Simulation summary

Within r2SCAN, substitutional vanadium on the Ti site in cubic TiN in Fm-3m (Δμi ≤ 0 and vacancy E_f ≥ 0 as the only bounds on the rich limits, no limits from other compounds) (remark: not checked against measurements) is found to have a solution energy (Ti-rich, V from bulk V) of 0.42 eV and a solution energy (N-rich, V from bulk V) of -1.80 eV. Within r2SCAN+rVV10//rev-vdW-DF2, the CH3CH(CH3)OH* → CH3CH(CH3)O* + H* step on an Ru(0001) slab with 1.9 chd per nm² already adsorbed (1.59 nm² cell, chd: 1,3-cyclohexadiene) (remark: the same calculation in rev-vdW-DF2 missed its lab check on clean surfaces' barriers; any barrier to entering the layer is left out) is found to have an energy of the transition state relative to the gas-phase reactant of -0.43 eV. Within LC-ωPBE-D3(BJ)/SMD//B3LYP-D4, the aqueous oxidation of the Cd-Se bond of Cd(OH)(H2O)2-SeH (a cluster model of CdSe) by Br2 (3 further explicit waters, etchant at 1 mol/L, multistep oxidation) (remark: this method missed its lab check; no saddle was found, so a constrained structure stands in for it; includes the metal's uptake of water; the metal may hold too few waters) is found to have a Gibbs energy of the first transition state relative to the separated reactants (Se-Br forms, 25 °C) of 8.2 kJ/mol and a Gibbs energy of the third transition state relative to the separated reactants (Se-Br forms, 25 °C) of -81.5 kJ/mol. The band of the antisymmetric N-H stretch of weakly hydrogen-bonded NH2 bonded to Si (2 modes per cell) at the reacting site after the step N-H* + SiPh(OMe)3 → N-SiPh(OMe)2* + MeOH on β-Si3N4(0001) covered with NH2 (6.0 nm⁻²) and NH (6.0 nm⁻²) (in-plane cell area of 1.5 nm²) was studied in rev-vdW-DF2 (remark: not checked against measurements; the product may have lower forms), where its infrared intensity (per cell, field normal to the surface) equals 16 km/mol. A Ga atom (bonded to 5 O; 3.39 Å from the defect) at two interstitial H from a split H2 (charge 0; as one H on metal and a hydroxyl; the metals nearest to either H are Zn at 1.7 Å, In at 2.1 Å, Zn at 2.5 Å, Zn at 2.5 Å and In at 2.7 Å) in a-InGaZnO4 cooled at a rate of 270 × 10¹² K/s was studied in LAK on r2SCAN geometries (remark: such values missed their lab check; a learned potential made the glass), where its quadrupole coupling C_Q of ⁷¹Ga equals -25.1 MHz. Within r2SCAN+rVV10//rev-vdW-DF2, the reaction Al(N(CH3)2)(Cp)* → Al(N(CH3)2)* + (Cp)* on Al-terminated D023-ZrAl3(110) (remark: the same calculation in rev-vdW-DF2 missed its lab check) is found to have an activation barrier from the adsorbed reactant of 0.64 eV. Within HSE06 ΔSCF on r2SCAN+rVV10 geometries, a W atom (in a molecule with no bond to the surface; bonded to 6 Cl) of intact adsorbed WCl6 on amorphous SiO2 with 4.1 OH per nm² (coverage 0.69 per nm²) (remark: not checked against measurements; one small patch, and a learned potential made the glass; the surface is metastable, as it has a lower form; less sure, as electrons probably drifted into a level that the hole pulls down; less sure for a transition metal in a compound) is found to have a core-level W 4f7/2 binding-energy shift (relative to W bonded to 6 Cl in gaseous WCl6) of -0.51 eV. Al/RuO2(110) (single adatom, bare surface) was studied in transition-state theory on rev-vdW-DF2 (remark: the same calculation in r2SCAN+rVV10 missed its lab check on barriers), where its rate per path of hopping in the second easiest direction (25 °C) equals 7.8e-11 s⁻¹, its rate per path of hopping in the second easiest direction (100 °C) equals 3.7e-06 s⁻¹, its rate per path of hopping in the second easiest direction (250 °C) equals 0.82 s⁻¹ and its rate per path of hopping in the second easiest direction (400 °C) equals 760 s⁻¹. Within DD-RSH-CAM, H on Se's site in Ge4Se3S in P-1 (an ordered alloy, on the 2i site with 3 Ge neighbours at a mean 2.57 Å) (remark: this method missed its lab check) is found to have a transition level above valence band (+1/-1) of 0.63 eV and a transition level below conduction band (+1/-1) of 0.78 eV. Within a mean-field microkinetic model on r2SCAN+rVV10//rev-vdW-DF2 (worse than guessing on published processes), thermal ALD of Ti5Si3 on Si/Ti-terminated Ti5Si3(0001) from Ti(CH3)2Cp2, then SiH3Cl (doses: 10 Pa for 2 s then 100 Pa for 10 s, with 5 s purges) (remark: this model missed its lab check; the model has no sink for the precursor's carbon, so any that stays limits growth; no growth of Ti5Si3; that may be false, as this functional puts deposition too far uphill) is found to have a net Si growth per cycle (200 °C) of 0.0092 atoms/nm² and a net Ti growth per cycle (200 °C) of 0.00 atoms/nm². gaseous BaC18H38N8 in the saturated vapor over solid Ba2(C9H19N4)4 (C9H19N4 has SMILES CC(=CC(C)=NN(C)C)[N-]N(C)C) (molecular crystal, sp. gr. P-1, Z(primitive) = 1) was studied in PBE0-D4//rev-vdW-DF2 (remark: the same calculation in rev-vdW-DF2 missed its lab check on differences between like compounds; melting and decomposition are ignored; this method overstates metal-organics' vapor pressures, on average over tenfold; a very soft mode may overstate the entropy and pressure), where its mole fraction (at the temperature where the vapor pressure is 1 Torr) equals 1. Within LAK ΔSCF on r2SCAN geometries, an O atom (neighbours Ga at 1.77 Å (which has 4 O), Ga at 1.90 Å (5 O), Ga at 1.97 Å (6 O); 2.58 Å from the defect) at interstitial H (charge -1; as H on metal; nearest metals Ga at 1.6 Å, Ga at 2.0 Å, Ga at 3.1 Å, Ga at 3.6 Å and Ga at 3.6 Å) in a-Ga2O3 (remark: not checked against measurements; a learned potential made the glass; usually not the lowest form at this charge; without the cell's charged background, about 0.2 eV higher per unit of positive charge) is found to have a core-level O 1s binding-energy shift (relative to its element's mean in the defect-free film) of -0.57 eV.